Simulation summary

compound, space group, case, method, min. optical phonon freq. at Γ (imag. as negative) [cm^-1]
L12 Pt₃Ag, -, [001] axis strained uniaxially by +1.6%, DFT (LDA), 121.9
AlNbPt2, P4/mmm, -, PET-OMAD-S (machine-learned potential), 80.24
Ca₃MgCu₂, P4/mmm, "biaxially strained by +1% in the (100) plane, cell otherwise fixed", DFT-HSE06, 64.60
ordered Cd₀.₈Hg₀.₂Te, R3m, [11-20]–[0001] shear strain: +4.5%, Stillinger-Weber (force field), 26.27